Relaxed structures from a DFT study of W substituting for Ni at the coincidence interface of NiAl(110) with two sheets of graphene

They can include metastable forms and reference structures, such as a clean host or a free molecule. Learned potentials proposed many of the starting structures, and made any amorphous part.

A periodic cell (Al64Ni63W), relaxed in r2SCAN+rVV10:
128
Lattice="11.4287 0 0 0 11.4287 0 0 0 11.4287" pbc="T T T"
Ni 2.886 0.002 0.002
Ni 5.713 0 0.001
W 11.427 0 0
Ni 2.883 2.884 -0.001
Ni 5.713 2.876 0
Ni 8.543 2.885 0.001
Ni 11.424 2.89 -0.001
Ni 2.875 5.714 0
Ni 5.713 5.715 0.001
Ni 8.551 5.715 0.001
Ni 11.427 5.715 0.001
Ni 0.002 8.54 0.002
Ni 2.883 8.544 0.001
Ni 8.543 8.545 0.002
Ni 5.713 8.553 0.001
Ni 8.539 11.427 -0.001
Al 4.297 1.434 1.435
Al 7.13 1.433 1.434
Al 1.431 4.297 1.433
Al 4.291 4.292 1.437
Al 7.135 4.293 1.438
Al 9.994 4.299 1.434
Al 1.432 7.13 1.435
Al 4.29 7.136 1.438
Al 7.135 7.137 1.438
Al 9.994 7.131 1.434
Al 4.296 9.996 1.434
Al 7.129 9.996 1.434
Al 1.473 1.477 1.473
Al 9.953 1.473 1.473
Al 1.473 9.954 1.474
Al 9.954 9.956 1.473
Ni 2.883 0.001 2.884
Ni 5.713 0.001 2.877
Ni 8.543 0 2.886
Ni 11.427 0.002 2.884
Ni 2.865 2.868 2.867
Ni 5.715 2.86 2.862
Ni 8.56 2.867 2.867
Ni 11.426 2.884 2.885
Ni 2.859 5.712 2.861
Ni 5.713 5.714 2.868
Ni 8.567 5.715 2.861
Ni 11.426 5.715 2.877
Ni 11.427 8.545 2.884
Ni 2.865 8.562 2.868
Ni 5.712 8.568 2.862
Ni 8.561 8.562 2.867
Al 1.432 1.433 4.298
Al 4.29 1.437 4.293
Al 7.136 1.437 4.293
Al 9.994 1.433 4.299
Al 1.434 4.292 4.293
Al 4.288 4.289 4.29
Al 7.138 4.29 4.291
Al 9.99 4.292 4.293
Al 1.435 7.137 4.293
Al 4.288 7.14 4.29
Al 7.138 7.139 4.29
Al 9.991 7.137 4.293
Al 1.431 9.997 4.298
Al 4.29 9.993 4.293
Al 7.135 9.992 4.293
Al 9.995 9.997 4.298
Ni 2.875 0.001 5.715
Ni 5.713 0 5.715
Ni 8.551 -0.001 5.715
Ni 11.427 0 5.715
Ni 2.86 2.86 5.716
Ni 5.714 2.866 5.716
Ni 8.567 2.861 5.716
Ni 11.426 2.875 5.715
Ni 2.865 5.713 5.715
Ni 5.713 5.715 5.715
Ni 8.56 5.716 5.715
Ni 11.427 5.715 5.715
Ni -0.001 8.554 5.715
Ni 2.858 8.568 5.714
Ni 5.712 8.563 5.714
Ni 8.566 8.569 5.714
Al 1.431 1.433 7.132
Al 4.291 1.437 7.137
Al 7.136 1.436 7.137
Al 9.995 1.432 7.132
Al 1.435 4.292 7.137
Al 4.288 4.29 7.14
Al 7.138 4.29 7.14
Al 9.99 4.292 7.137
Al 1.436 7.137 7.136
Al 4.287 7.139 7.139
Al 7.137 7.14 7.139
Al 9.991 7.138 7.136
Al 1.432 9.996 7.131
Al 4.29 9.992 7.136
Al 7.135 9.992 7.137
Al 9.994 9.996 7.132
Ni 2.883 0.001 8.544
Ni 8.543 -0.001 8.545
Ni -0.001 2.884 8.546
Ni 0 8.545 8.545
Ni 11.427 11.427 8.545
Ni 5.713 0 8.552
Ni 2.864 2.867 8.563
Ni 5.714 2.861 8.568
Ni 8.56 2.867 8.562
Ni -0.001 5.715 8.553
Ni 2.859 5.714 8.569
Ni 5.712 5.715 8.562
Ni 8.566 5.717 8.568
Ni 2.865 8.562 8.563
Ni 5.711 8.569 8.568
Ni 8.561 8.561 8.562
Al 4.297 1.433 9.995
Al 7.129 1.433 9.996
Al 1.472 1.474 9.957
Al 9.953 1.475 9.955
Al 1.431 4.298 9.996
Al 4.291 4.292 9.992
Al 7.135 4.293 9.992
Al 9.993 4.299 9.995
Al 1.432 7.13 9.996
Al 4.291 7.136 9.992
Al 7.134 7.138 9.993
Al 9.995 7.132 9.997
Al 1.473 9.956 9.957
Al 4.296 9.997 9.996
Al 7.129 9.995 9.995
Al 9.953 9.952 9.956

A periodic cell (Al54C80Ni53W), relaxed in r2SCAN+rVV10 with the first 58 atoms held:
188
Lattice="8.5725 0 0 0 12.1234 0 -4.1205 0 20.717" pbc="T T T"
C -2.242 1.199 15.523
C -0.816 1.199 15.523
C 2.044 1.199 15.521
C 3.47 1.199 15.521
C -2.959 2.412 15.52
C -0.099 2.412 15.523
C 1.327 2.412 15.523
C 4.187 2.412 15.52
C -2.242 3.624 15.518
C -0.817 3.624 15.521
C 2.045 3.624 15.52
C 3.47 3.624 15.517
C -2.959 4.836 15.518
C -0.098 4.836 15.52
C 1.327 4.836 15.518
C 4.188 4.836 15.517
C -2.242 6.049 15.521
C -0.816 6.049 15.519
C 2.044 6.049 15.517
C 3.47 6.049 15.518
C -2.959 7.262 15.518
C -0.098 7.261 15.52
C 1.327 7.261 15.518
C 4.188 7.262 15.517
C -2.242 8.473 15.518
C -0.817 8.473 15.521
C 2.045 8.473 15.52
C 3.47 8.473 15.517
C -2.959 9.685 15.52
C -0.099 9.686 15.523
C 1.327 9.686 15.523
C 4.187 9.686 15.52
C -2.242 10.898 15.523
C -0.816 10.898 15.523
C 2.044 10.899 15.521
C 3.47 10.899 15.521
C -2.96 12.11 15.522
C -0.098 12.11 15.523
C 1.327 12.11 15.521
C 4.188 12.11 15.52
Al -2.02 2.006 19.077
Al 0.838 2.009 19.075
Al 3.696 2.007 19.075
Al -2.019 6.049 19.073
Al 0.839 6.049 19.079
Al 3.695 6.049 19.073
Al -2.02 10.091 19.077
Al 0.838 10.088 19.075
Al 3.696 10.09 19.075
Ni -3.449 4.03 19.255
Ni -0.593 4.028 19.253
Ni 2.267 4.027 19.254
Ni -3.449 8.068 19.255
Ni -0.593 8.07 19.253
Ni 2.267 8.07 19.254
Ni -3.45 12.11 19.255
Ni -0.588 12.11 19.254
Ni 2.263 12.11 19.255
Al 4.958 4.029 0.45
Al 4.958 8.067 0.45
Al 2.103 12.11 0.449
Al 7.814 12.11 0.449
Ni 0.673 2.007 0.473
Ni 3.529 2.011 0.471
Ni 6.384 2.007 0.473
Al 2.099 4.029 0.451
Al 7.815 4.027 0.454
Ni 0.668 6.048 0.474
Ni 3.528 6.048 0.48
Ni 6.39 6.048 0.474
Al 2.099 8.068 0.451
Al 7.815 8.069 0.454
Ni 0.672 10.09 0.473
Ni 3.529 10.086 0.471
Ni 6.384 10.089 0.473
Al 4.955 12.11 0.451
Al 2.104 2.009 2.483
Al 4.952 2.009 2.483
Al 7.814 2.007 2.479
Ni 0.673 4.027 2.47
Ni 3.528 4.032 2.465
Ni 6.383 4.027 2.47
Al 2.092 6.048 2.486
Al 4.964 6.048 2.486
Al 7.814 6.048 2.495
Ni 0.673 8.069 2.47
Ni 3.528 8.064 2.466
Ni 6.382 8.069 2.47
Al 2.103 10.087 2.483
Al 4.952 10.087 2.483
Al 7.814 10.089 2.479
Ni 0.676 12.11 2.459
Ni 3.528 12.11 2.465
Ni 6.38 12.11 2.46
Ni 0.673 2.003 4.5
Ni 3.528 2.022 4.524
Ni 6.38 2.003 4.501
Al -0.759 4.028 4.495
Al 2.102 4.03 4.507
Al 4.953 4.03 4.508
Ni 0.671 6.048 4.537
Ni 3.528 6.048 4.491
Ni 6.383 6.048 4.539
Al -0.76 8.068 4.495
Al 2.102 8.065 4.508
Al 4.953 8.066 4.508
Ni 0.674 10.093 4.501
Ni 3.527 10.074 4.524
Ni 6.381 10.093 4.501
Al -0.759 12.11 4.479
Al 2.103 12.11 4.491
Al 4.951 12.109 4.491
Al -0.759 1.999 6.497
Al 2.096 2.004 6.524
Al 4.956 2.005 6.527
Ni 0.657 4.018 6.508
Ni 3.528 4.028 6.549
Ni 6.395 4.018 6.509
Al 2.095 6.047 6.532
Al 4.957 6.048 6.534
Ni 0.657 8.078 6.507
Ni 3.527 8.068 6.549
Ni 6.395 8.077 6.509
Al -0.76 10.096 6.497
Al 2.097 10.091 6.526
Al 4.957 10.091 6.525
Ni 0.667 12.109 6.49
Ni 3.527 12.109 6.496
Ni 6.386 12.109 6.49
Al -0.759 6.048 6.559
Ni 0.636 1.981 8.421
Ni 3.523 1.969 8.44
Ni 6.417 1.985 8.42
Ni 0.635 10.114 8.42
Ni 3.528 10.126 8.44
Ni 6.416 10.11 8.421
Ni 0.669 6.048 8.489
Ni 6.385 6.048 8.486
Al -0.76 4.023 8.623
Al -0.76 8.072 8.623
Al -0.763 12.109 8.632
Al 2.087 12.108 8.616
Al 4.968 12.11 8.613
Al 2.036 3.938 8.668
Al 5.013 3.939 8.676
W 3.523 6.048 8.71
Al 2.036 8.159 8.666
Al 5.014 8.156 8.677
C 3.462 6.003 12.143
C -0.825 1.154 12.188
C 0.6 1.154 12.184
C 3.462 1.153 12.186
C 4.886 1.153 12.189
C -1.544 2.365 12.189
C 1.319 2.365 12.183
C 2.743 2.365 12.185
C 5.605 2.365 12.19
C -0.825 3.577 12.187
C 0.6 3.578 12.184
C 3.462 3.577 12.182
C 4.886 3.578 12.185
C -1.543 4.79 12.188
C 1.317 4.79 12.177
C 2.742 4.788 12.162
C 5.606 4.79 12.186
C -0.824 6.003 12.185
C 0.599 6.003 12.178
C 4.888 6.003 12.17
C -1.543 7.215 12.188
C 1.317 7.215 12.177
C 2.742 7.217 12.162
C 5.606 7.215 12.187
C -0.825 8.428 12.187
C 0.6 8.428 12.183
C 3.462 8.429 12.182
C 4.886 8.428 12.187
C -1.544 9.64 12.19
C 1.319 9.64 12.182
C 2.743 9.64 12.184
C 5.605 9.64 12.191
C -0.825 10.852 12.188
C 0.6 10.852 12.183
C 3.462 10.852 12.186
C 4.886 10.852 12.19
C -1.543 12.064 12.187
C 1.318 12.064 12.182
C 2.743 12.064 12.182
C 5.604 12.064 12.188

A periodic cell (Al54C80Ni53W), relaxed in r2SCAN+rVV10 with the first 58 atoms held:
188
Lattice="8.5725 0 0 0 12.1234 0 -4.1205 0 20.717" pbc="T T T"
C -2.242 1.199 15.523
C -0.816 1.199 15.523
C 2.044 1.199 15.521
C 3.47 1.199 15.521
C -2.959 2.412 15.52
C -0.099 2.412 15.523
C 1.327 2.412 15.523
C 4.187 2.412 15.52
C -2.242 3.624 15.518
C -0.817 3.624 15.521
C 2.045 3.624 15.52
C 3.47 3.624 15.517
C -2.959 4.836 15.518
C -0.098 4.836 15.52
C 1.327 4.836 15.518
C 4.188 4.836 15.517
C -2.242 6.049 15.521
C -0.816 6.049 15.519
C 2.044 6.049 15.517
C 3.47 6.049 15.518
C -2.959 7.262 15.518
C -0.098 7.261 15.52
C 1.327 7.261 15.518
C 4.188 7.262 15.517
C -2.242 8.473 15.518
C -0.817 8.473 15.521
C 2.045 8.473 15.52
C 3.47 8.473 15.517
C -2.959 9.685 15.52
C -0.099 9.686 15.523
C 1.327 9.686 15.523
C 4.187 9.686 15.52
C -2.242 10.898 15.523
C -0.816 10.898 15.523
C 2.044 10.899 15.521
C 3.47 10.899 15.521
C -2.96 12.11 15.522
C -0.098 12.11 15.523
C 1.327 12.11 15.521
C 4.188 12.11 15.52
Al -2.02 2.006 19.077
Al 0.838 2.009 19.075
Al 3.696 2.007 19.075
Al -2.019 6.049 19.073
Al 0.839 6.049 19.079
Al 3.695 6.049 19.073
Al -2.02 10.091 19.077
Al 0.838 10.088 19.075
Al 3.696 10.09 19.075
Ni -3.449 4.03 19.255
Ni -0.593 4.028 19.253
Ni 2.267 4.027 19.254
Ni -3.449 8.068 19.255
Ni -0.593 8.07 19.253
Ni 2.267 8.07 19.254
Ni -3.45 12.11 19.255
Ni -0.588 12.11 19.254
Ni 2.263 12.11 19.255
Al 2.103 4.028 0.45
Al 4.955 4.028 0.449
Al 7.815 4.028 0.449
Al 4.958 8.07 0.45
Ni 0.672 2.007 0.473
Ni 3.529 2.004 0.471
Ni 6.384 2.008 0.473
Ni 0.673 6.048 0.472
Ni 6.386 6.048 0.473
Ni 3.528 6.052 0.47
Al 2.1 8.071 0.451
Al 7.815 8.069 0.454
Ni 0.668 10.09 0.474
Ni 3.529 10.09 0.48
Ni 6.389 10.089 0.474
Al 2.1 12.109 0.45
Al 4.958 12.109 0.452
Al 7.814 12.111 0.454
Al 2.104 2.005 2.483
Al 4.953 2.005 2.483
Al 7.814 2.007 2.479
Ni 0.677 4.027 2.46
Ni 3.529 4.028 2.464
Ni 6.38 4.028 2.459
Al 7.815 6.048 2.479
Al 2.104 6.05 2.483
Al 4.953 6.05 2.482
Ni 0.674 8.068 2.47
Ni 3.529 8.073 2.466
Ni 6.383 8.068 2.47
Al 2.092 10.089 2.487
Al 4.965 10.089 2.487
Al 7.814 10.089 2.495
Ni 0.674 12.11 2.47
Ni 3.528 12.106 2.466
Ni 6.383 12.111 2.471
Ni 0.675 2.01 4.501
Ni 3.528 1.991 4.523
Ni 6.382 2.01 4.501
Al -0.758 4.027 4.478
Al 2.104 4.027 4.491
Al 4.952 4.027 4.491
Ni 0.674 6.043 4.5
Ni 6.381 6.044 4.5
Ni 3.528 6.062 4.524
Al -0.758 8.068 4.495
Al 2.102 8.07 4.508
Al 4.953 8.071 4.508
Ni 0.672 10.089 4.539
Ni 3.528 10.088 4.491
Ni 6.384 10.088 4.539
Al -0.758 12.109 4.496
Al 2.102 12.106 4.508
Al 4.953 12.106 4.508
Al -0.759 2.013 6.497
Al 2.097 2.008 6.526
Al 4.957 2.008 6.526
Ni 0.667 4.026 6.49
Ni 3.528 4.026 6.496
Ni 6.388 4.026 6.49
Al -0.758 6.04 6.495
Al 2.097 6.045 6.526
Al 4.958 6.045 6.526
Ni 0.658 8.058 6.509
Ni 3.528 8.068 6.55
Ni 6.397 8.059 6.509
Al 2.097 10.088 6.534
Al 4.958 10.089 6.534
Ni 0.659 12.118 6.509
Ni 3.526 12.108 6.55
Ni 6.396 12.118 6.509
Al -0.759 10.088 6.561
Ni 0.637 2.028 8.421
Ni 3.527 2.041 8.441
Ni 6.418 2.03 8.421
Ni 0.633 6.022 8.422
Ni 3.529 6.011 8.441
Ni 6.42 6.023 8.418
Ni 0.671 10.089 8.489
Ni 6.383 10.086 8.488
Al -0.759 4.025 8.635
Al 2.087 4.028 8.61
Al 4.967 4.026 8.615
Al -0.759 8.065 8.624
Al -0.761 12.111 8.622
Al 2.037 0.075 8.676
Al 5.016 0.074 8.674
Al 2.036 7.974 8.673
Al 5.017 7.978 8.673
W 3.523 10.087 8.709
C -1.487 0 12.189
C 1.374 0 12.179
C 2.798 0.001 12.172
C 5.661 0 12.188
C -0.769 1.213 12.187
C 0.655 1.213 12.183
C 3.517 1.212 12.178
C 4.942 1.212 12.18
C -1.488 2.424 12.184
C 1.374 2.424 12.182
C 2.798 2.424 12.18
C 5.661 2.424 12.182
C -0.769 3.637 12.181
C 0.655 3.637 12.182
C 3.517 3.636 12.18
C 4.942 3.636 12.178
C -1.488 4.849 12.183
C 1.374 4.849 12.18
C 2.798 4.849 12.179
C 5.66 4.849 12.182
C -0.769 6.061 12.186
C 0.655 6.061 12.179
C 3.518 6.061 12.181
C 4.941 6.061 12.186
C -1.487 7.273 12.19
C 1.374 7.273 12.177
C 2.799 7.273 12.181
C 5.66 7.273 12.193
C -0.769 8.486 12.189
C 0.655 8.486 12.182
C 3.518 8.484 12.181
C 4.943 8.486 12.196
C -1.488 9.698 12.195
C 1.373 9.698 12.176
C 2.798 9.697 12.161
C 5.662 9.698 12.2
C -0.769 10.91 12.189
C 0.655 10.91 12.181
C 3.518 10.911 12.162
C 4.944 10.91 12.186

A periodic cell (Al54C80Ni53W), relaxed in r2SCAN+rVV10 with the first 58 atoms held:
188
Lattice="8.5725 0 0 0 12.1234 0 -4.1205 0 20.717" pbc="T T T"
C -2.242 1.199 15.523
C -0.816 1.199 15.523
C 2.044 1.199 15.521
C 3.47 1.199 15.521
C -2.959 2.412 15.52
C -0.099 2.412 15.523
C 1.327 2.412 15.523
C 4.187 2.412 15.52
C -2.242 3.624 15.518
C -0.817 3.624 15.521
C 2.045 3.624 15.52
C 3.47 3.624 15.517
C -2.959 4.836 15.518
C -0.098 4.836 15.52
C 1.327 4.836 15.518
C 4.188 4.836 15.517
C -2.242 6.049 15.521
C -0.816 6.049 15.519
C 2.044 6.049 15.517
C 3.47 6.049 15.518
C -2.959 7.262 15.518
C -0.098 7.261 15.52
C 1.327 7.261 15.518
C 4.188 7.262 15.517
C -2.242 8.473 15.518
C -0.817 8.473 15.521
C 2.045 8.473 15.52
C 3.47 8.473 15.517
C -2.959 9.685 15.52
C -0.099 9.686 15.523
C 1.327 9.686 15.523
C 4.187 9.686 15.52
C -2.242 10.898 15.523
C -0.816 10.898 15.523
C 2.044 10.899 15.521
C 3.47 10.899 15.521
C -2.96 12.11 15.522
C -0.098 12.11 15.523
C 1.327 12.11 15.521
C 4.188 12.11 15.52
Al -2.02 2.006 19.077
Al 0.838 2.009 19.075
Al 3.696 2.007 19.075
Al -2.019 6.049 19.073
Al 0.839 6.049 19.079
Al 3.695 6.049 19.073
Al -2.02 10.091 19.077
Al 0.838 10.088 19.075
Al 3.696 10.09 19.075
Ni -3.449 4.03 19.255
Ni -0.593 4.028 19.253
Ni 2.267 4.027 19.254
Ni -3.449 8.068 19.255
Ni -0.593 8.07 19.253
Ni 2.267 8.07 19.254
Ni -3.45 12.11 19.255
Ni -0.588 12.11 19.254
Ni 2.263 12.11 19.255
Al 4.957 4.03 0.45
Al 4.957 8.068 0.45
Al 2.101 12.111 0.448
Al 7.812 12.111 0.45
Ni 0.67 2.007 0.473
Ni 3.531 2.008 0.473
Ni 6.387 2.011 0.471
Al 2.101 4.027 0.454
Al 7.816 4.03 0.45
Ni 0.675 6.049 0.472
Ni 3.525 6.049 0.472
Ni 6.387 6.049 0.479
Al 2.1 8.071 0.454
Al 7.816 8.068 0.45
Ni 0.67 10.09 0.473
Ni 3.531 10.09 0.473
Ni 6.386 10.086 0.471
Al 4.961 12.111 0.451
Al 2.1 2.008 2.479
Al 4.963 2.01 2.483
Al 7.811 2.01 2.483
Ni 0.669 4.028 2.47
Ni 3.532 4.028 2.47
Ni 6.387 4.034 2.465
Al 2.1 6.049 2.493
Al 4.95 6.05 2.484
Al 7.824 6.049 2.485
Ni 0.669 8.071 2.47
Ni 3.532 8.071 2.47
Ni 6.386 8.065 2.465
Al 2.1 10.091 2.48
Al 4.962 10.088 2.483
Al 7.811 10.088 2.483
Ni 0.665 12.111 2.459
Ni 3.535 12.111 2.46
Ni 6.387 12.111 2.466
Ni 0.667 2.005 4.501
Ni 3.533 2.005 4.501
Ni 6.387 2.023 4.524
Al -0.76 4.032 4.507
Al 2.1 4.029 4.496
Al 4.961 4.032 4.507
Ni 0.672 6.049 4.536
Ni 3.528 6.05 4.535
Ni 6.386 6.05 4.486
Al -0.761 8.068 4.507
Al 2.1 8.07 4.496
Al 4.961 8.068 4.507
Ni 0.667 10.094 4.501
Ni 3.533 10.095 4.501
Ni 6.386 10.076 4.525
Al -0.762 12.111 4.492
Al 2.1 12.111 4.479
Al 4.962 12.112 4.492
Al -0.755 2.006 6.527
Al 2.1 2.002 6.496
Al 4.956 2.006 6.526
Ni 0.682 4.02 6.508
Ni 3.518 4.02 6.509
Ni 6.387 4.028 6.548
Al 4.955 6.05 6.526
Al -0.755 6.05 6.527
Ni 0.682 8.079 6.509
Ni 3.518 8.08 6.509
Ni 6.386 8.072 6.548
Al -0.755 10.093 6.526
Al 2.1 10.098 6.496
Al 4.956 10.094 6.527
Ni 0.675 12.112 6.491
Ni 3.525 12.111 6.491
Ni 6.387 12.111 6.497
Al 2.1 6.05 6.561
Ni 0.708 1.986 8.421
Ni 3.493 1.985 8.422
Ni 6.384 1.974 8.44
Ni 0.707 10.115 8.422
Ni 3.492 10.115 8.421
Ni 6.388 10.127 8.44
Ni 0.663 6.05 8.487
Ni 3.538 6.05 8.487
Al 2.1 4.031 8.62
Al 2.1 8.069 8.62
Al -0.747 12.112 8.611
Al 2.1 12.112 8.637
Al 4.947 12.111 8.612
Al -0.697 3.937 8.676
Al 4.897 3.937 8.678
W 6.386 6.05 8.697
Al -0.697 8.163 8.677
Al 4.897 8.164 8.676
C -1.52 0.032 12.181
C 1.342 0.032 12.181
C 2.766 0.032 12.18
C 5.628 0.032 12.181
C -0.801 1.244 12.183
C 0.623 1.244 12.181
C 3.485 1.244 12.182
C 4.909 1.244 12.183
C -1.52 2.456 12.183
C 1.342 2.456 12.182
C 2.766 2.456 12.182
C 5.628 2.456 12.184
C -0.801 3.668 12.186
C 0.623 3.668 12.181
C 3.485 3.668 12.183
C 4.909 3.668 12.187
C -1.52 4.881 12.191
C 1.342 4.881 12.18
C 2.767 4.881 12.181
C 5.628 4.881 12.194
C -0.8 6.093 12.193
C 0.623 6.093 12.184
C 3.485 6.093 12.186
C 4.908 6.093 12.196
C -1.52 7.306 12.193
C 1.342 7.305 12.18
C 2.767 7.305 12.181
C 5.628 7.306 12.195
C -0.801 8.519 12.186
C 0.623 8.518 12.181
C 3.485 8.518 12.183
C 4.91 8.519 12.187
C -1.52 9.731 12.183
C 1.342 9.731 12.182
C 2.766 9.731 12.182
C 5.628 9.731 12.184
C -0.801 10.943 12.183
C 0.623 10.942 12.181
C 3.485 10.942 12.182
C 4.909 10.943 12.182

A periodic cell (Al54C80Ni53W), relaxed in r2SCAN+rVV10 with the first 58 atoms held:
188
Lattice="8.5725 0 0 0 12.1234 0 -4.1205 0 20.717" pbc="T T T"
C -2.242 1.199 15.523
C -0.816 1.199 15.523
C 2.044 1.199 15.521
C 3.47 1.199 15.521
C -2.959 2.412 15.52
C -0.099 2.412 15.523
C 1.327 2.412 15.523
C 4.187 2.412 15.52
C -2.242 3.624 15.518
C -0.817 3.624 15.521
C 2.045 3.624 15.52
C 3.47 3.624 15.517
C -2.959 4.836 15.518
C -0.098 4.836 15.52
C 1.327 4.836 15.518
C 4.188 4.836 15.517
C -2.242 6.049 15.521
C -0.816 6.049 15.519
C 2.044 6.049 15.517
C 3.47 6.049 15.518
C -2.959 7.262 15.518
C -0.098 7.261 15.52
C 1.327 7.261 15.518
C 4.188 7.262 15.517
C -2.242 8.473 15.518
C -0.817 8.473 15.521
C 2.045 8.473 15.52
C 3.47 8.473 15.517
C -2.959 9.685 15.52
C -0.099 9.686 15.523
C 1.327 9.686 15.523
C 4.187 9.686 15.52
C -2.242 10.898 15.523
C -0.816 10.898 15.523
C 2.044 10.899 15.521
C 3.47 10.899 15.521
C -2.96 12.11 15.522
C -0.098 12.11 15.523
C 1.327 12.11 15.521
C 4.188 12.11 15.52
Al -2.02 2.006 19.077
Al 0.838 2.009 19.075
Al 3.696 2.007 19.075
Al -2.019 6.049 19.073
Al 0.839 6.049 19.079
Al 3.695 6.049 19.073
Al -2.02 10.091 19.077
Al 0.838 10.088 19.075
Al 3.696 10.09 19.075
Ni -3.449 4.03 19.255
Ni -0.593 4.028 19.253
Ni 2.267 4.027 19.254
Ni -3.449 8.068 19.255
Ni -0.593 8.07 19.253
Ni 2.267 8.07 19.254
Ni -3.45 12.11 19.255
Ni -0.588 12.11 19.254
Ni 2.263 12.11 19.255
Al 2.101 4.027 0.449
Al 4.956 8.069 0.446
Al 7.818 8.069 0.447
Al 2.101 12.111 0.449
Ni 0.671 2.007 0.479
Ni 3.53 2.008 0.479
Ni 6.387 2.008 0.479
Al 4.959 4.027 0.452
Al 7.814 4.026 0.453
Ni 0.669 6.048 0.469
Ni 3.531 6.048 0.47
Ni 6.388 6.047 0.468
Al 2.101 8.069 0.451
Ni 0.669 10.091 0.47
Ni 3.532 10.09 0.47
Ni 6.386 10.091 0.469
Al 4.959 12.112 0.455
Al 7.813 12.112 0.453
Ni 6.387 8.069 2.446
Al 2.101 2.007 2.488
Al 4.962 2.007 2.488
Al 7.812 2.007 2.487
Ni 0.675 4.026 2.465
Ni 3.526 4.027 2.465
Ni 6.387 4.046 2.484
Al 2.1 6.048 2.469
Al 4.957 6.048 2.48
Al 7.817 6.049 2.48
Ni 0.667 8.07 2.473
Ni 3.534 8.068 2.473
Al 2.101 10.09 2.47
Al 4.957 10.089 2.481
Al 7.816 10.09 2.481
Ni 0.675 12.111 2.465
Ni 3.526 12.112 2.466
Ni 6.387 12.091 2.485
Al 2.101 0.003 4.498
Ni 0.668 2.007 4.519
Ni 3.533 2.007 4.519
Ni 6.387 2.007 4.518
Al -0.751 4.017 4.498
Al 2.1 4.011 4.498
Al 4.952 4.018 4.498
Ni 0.694 6.025 4.491
Ni 3.507 6.025 4.491
Ni 6.388 6.029 4.516
Al -0.735 8.069 4.487
Al 2.101 8.069 4.499
Al 4.936 8.068 4.487
Ni 0.693 10.113 4.492
Ni 3.508 10.112 4.493
Ni 6.386 10.109 4.518
Al -0.751 12.12 4.499
Al 4.952 12.121 4.499
Ni 6.386 0.007 6.505
Al -0.755 2.007 6.541
Al 2.1 2.008 6.534
Al 4.956 2.008 6.541
Ni 0.682 4.018 6.525
Ni 3.519 4.018 6.524
Ni 6.387 4.009 6.505
Al -0.707 5.978 6.531
Al 2.101 6.037 6.53
Al 4.908 5.978 6.531
Ni 0.714 8.07 6.538
Ni 3.488 8.069 6.538
Al 2.101 10.102 6.529
Al -0.707 10.159 6.535
Al 4.909 10.159 6.534
Ni 0.683 12.121 6.525
Ni 3.518 12.121 6.525
W 6.387 8.068 6.637
Ni 0.67 2.008 8.453
Ni 3.531 2.008 8.452
Ni 6.387 2.011 8.458
Ni 0.689 6.026 8.47
Ni 3.511 6.026 8.47
Ni 6.389 6.034 8.473
Ni 0.698 10.117 8.47
Ni 3.505 10.118 8.47
Ni 6.385 10.105 8.477
Al 2.101 0.014 8.65
Al 2.101 4.007 8.643
Al -0.76 12.122 8.65
Al 4.961 -0.001 8.652
Al -0.758 4.017 8.654
Al 4.959 4.018 8.653
Al 2.101 8.068 8.668
Al -0.658 8.075 8.772
Al 4.859 8.073 8.772
C -1.543 0.047 12.195
C 1.319 0.047 12.191
C 2.744 0.047 12.19
C 5.605 0.047 12.195
C -0.824 1.259 12.193
C 0.6 1.259 12.19
C 3.462 1.26 12.19
C 4.886 1.259 12.193
C -1.543 2.471 12.191
C 1.319 2.471 12.19
C 2.743 2.471 12.189
C 5.605 2.471 12.192
C -0.824 3.683 12.191
C 0.6 3.683 12.191
C 3.462 3.683 12.191
C 4.887 3.683 12.19
C -1.543 4.896 12.196
C 1.319 4.896 12.193
C 2.743 4.896 12.192
C 5.605 4.896 12.196
C -0.824 6.108 12.199
C 0.6 6.108 12.197
C 3.462 6.108 12.196
C 4.886 6.107 12.198
C -1.543 7.32 12.194
C 1.319 7.32 12.201
C 2.743 7.32 12.2
C 5.605 7.32 12.194
C -0.824 8.533 12.194
C 0.601 8.533 12.201
C 3.461 8.533 12.201
C 4.886 8.533 12.194
C -1.543 9.746 12.195
C 1.319 9.746 12.201
C 2.743 9.746 12.2
C 5.605 9.746 12.196
C -0.824 10.958 12.197
C 0.6 10.957 12.195
C 3.462 10.957 12.195
C 4.886 10.958 12.196
